Compound, System, Method, Remark, Distance from O to its nearest bonded H neighbour [Å], Largest bond length d(O–H) [Å], d_O-Hf [Å], Donated H-bond length (H···O) [Å], Donated H-bond length (H···S) [Å]
amorphous HfO2 surface at a coverage of 6.7 OH per nm², "surface O atom (bonded to 2 H and Hf; donating an H bond to O, donating an H bond to S; 0.3 Å above the adsorbate-free surface's top heavy atom) beside reacted SOCl2 (split into ClO2S (with O from the slab, on Hf) and Cl (on Hf)), adsorbed at an areal density of 0.84/nm²", r2SCAN+rVV10, "one small patch, and a learned potential made the glass; other products may be lower", 0.97, 1.00, 2.22, 1.55, 2.64